{"compound": "Ge2SeTe", "space_group": "Cm", "system": "(010) surface, 6.1 Å film", "method": "GW (G0W0 from PBE)", "theoretical smallest direct gap [eV]": 1.675}
{"compound": "tetragonal Co1 Cr1 V4(110)", "space_group": "P4/mmm", "system": "6.1 Å thick", "method": "PBEsol", "density of states within about 0.2 eV of the Fermi level [states/eV per atom]": 1.312, "spin polarisation near the Fermi level [%]": 9.78, "largest spin moment on one atom [μB]": 0.920}
{"compound": "Ca3ZnMnO6", "space_group": "R-3c", "system": "In substituting for Zn, 1 in 4", "method": "HSE06", "remark": "not the ground state; doubtful", "theoretical widest gap near the Fermi level [eV]": 1.211}
{"compound": "Zr2AlN", "space_group": "P63/mmc", "method": "r2SCAN", "theoretical band gap [eV]": 0.0}
{"compound": "orthorhombic lanthanum vanadite", "space_group": "Pnma", "system": "Ce-on-vanadium substitution, 1 of 8 replaced", "method": "PBEsol", "remark": "not the ground state; doubtful", "density of states within about 0.4 eV of the Fermi level [states/eV per atom]": 0.511, "spin polarisation near the Fermi level [%]": 85.35, "net spin moment of the cell [μB]": 15}
{"compound": "PtSeTe", "space_group": "P21/m", "method": "PBEsol", "volume [Å³/atom]": 22}
{"compound": "tetragonal Au2 Sn1 Sr3(101)", "space_group": "P4/mmm", "system": "3.6 Å thick", "method": "SOGGA", "work function [eV]": 2.8}
{"compound": "orthorhombic Co2 La1 Y1(010)", "space_group": "Amm2", "system": "8.0 Å thick", "method": "r2SCAN", "mean distance to the nearest neighbour [Å]": 2.428, "distance between the film's outermost nuclei [Å]": 6.394, "shortest distance between two atoms [Å]": 2.226}
{"compound": "B11 TiAg", "space_group": "P4/nmm", "system": "Bi-on-Ti substitution, 1 of 16 replaced", "method": "r²SCAN+SOC", "density of states within about 0.4 eV of the Fermi level [states/eV per atom]": 0.573}
{"compound": "tetragonal Hf1 Mg3 Sc4(110)", "space_group": "P4/mmm", "system": "4.5 Å thick", "method": "optB88-vdW", "density of states within about 0.2 eV of the Fermi level [states/eV per atom]": 1.253}
{"compound": "Y3Sc5N8", "space_group": "P2/m", "system": "neutral Sc-on-Y antisite (site 3 of 3), 32-atom cell", "method": "LDA", "theoretical gap between filled and empty levels [eV]": 0.026}
{"compound": "monoclinic Cd1 Na2 O4 Sn1", "space_group": "P2/m", "system": "neutral Na self-interstitial, calculated in a cell of 32 atoms", "method": "HLE17", "theoretical widest gap near the Fermi level [eV]": 2.098, "theoretical gap between filled and empty levels [eV]": 0.000}
{"compound": "tetragonal thallium periodate", "space_group": "I41/a", "method": "HSE06", "theoretical smallest direct gap [eV]": 3.915}
{"compound": "A15 V3Co", "system": "Re-on-Co substitution, 1 of 8 replaced", "method": "HSE06", "density of states within about 0.4 eV of the Fermi level [states/eV per atom]": 0.468}
{"compound": "triclinic Cd2 S3 Se1 Sn1", "space_group": "P1", "method": "HSE06", "mean electron mass [m_e]": 0.21}
{"compound": "tetragonal Ag3 Hg2 In3 Te8", "space_group": "P-4", "method": "PBEsol", "theoretical band gap [eV]": 0.0}